According to r2SCAN on r2SCAN+rVV10 geometries, the adsorbed product of the step O-AlMe(OiPr)* + NH3 → O-Al(NH2)(OiPr)* + CH4 (earlier: AlMe2(OiPr) monomer binds at O-H and loses Me as CH4) on OH-terminated α-cristobalite SiO₂(101) bearing 4.9 single Si–OH groups per square nanometer (adsorbed at an areal density of 0.61/nm²) (remark: the product may have lower forms) has a vacuum level (VL) shift due to the adsorbate, referenced to the adsorbate-free surface of -0.41 eV.